Calculated properties

## 2H-MoSe₂ (monolayer, free-standing), defect: CH₃_Se
r2SCAN+rVV10 results
remark: the same atoms are lower as another defect; a lower bound, as the guest's own compounds aren't counted; not checked against measurements
neutral formation energy, Mo-rich, with C from graphite and H from H₂ gas: 1.76 eV
neutral formation energy, Se-rich, with C from graphite and H from H₂ gas: 2.79 eV